At the r²SCAN+D3(BJ) level, Ta6Te3S (Amm2) (-3% uniaxial strain along [010]) shows a unit cell dimension a of 4.851 Å, a lattice parameter b of 4.681 Å, a unit cell dimension c of 18.63 Å, a crystallographic density Dx of 11.78 g cm⁻³, an average nearest-neighbor distance of 2.712 Å and a shortest S nearest-neighbour distance of 2.530 Å.

At the DFT (r2SCAN) level, tetragonal Al3W2V (P4/mmm, No. 123) shows a cell volume per atom of 14.9 Å^3/atom.

According to DFT (r2SCAN), monoclinic Cs2HfCl4Br2 (C2/m, No. 12) (biaxial ε∥ = +3%, (100) plane) has a low-frequency dielectric constant of 7.2.

According to optB88-vdW, tetragonal AgCu2AsTe4 (I-42m, No. 121) ((001) biaxial strain, ε∥ = +1.6%, ε⊥ = 0) has a density of states within about 0.2 eV of the Fermi energy of 0.324 states/eV per atom.